Simulation summary

Within r²SCAN, the Cu vacancy on Al-terminated D513 Cu2Al3(0001) (surface reconstructed within the as-cleaved cell, lowest-energy structure found) (remark: not checked against measurements; its lowest form is Al vacancy plus Al on Cu's site; this form of the face wouldn't be stable in equilibrium) is found to have an effective formation energy with chemical potentials set by the stoichiometric bulk crystal at 300 °C of 0.64 eV.
perovskite-structured BaSnO$_{3}$ ((001) layer biaxially strained by -2%, I4/mcm space group) was studied in PBEsol (remark: not checked against measurements), where its strain-induced energy change ΔE from the zero-stress state equals 47.3 meV per formula unit and its average in-plane stress σ$_{avg}$ (> 0 for tension) equals -5.8 GPa.